{"formula": "WC-type niobium mononitride", "measured": "a = 2.95 Å (WC type, Nb-rich limit of homogeneity range)", "xc": "PBEsol", "a [angstrom]": 2.934, "lattice parameter c [angstrom]": 2.856}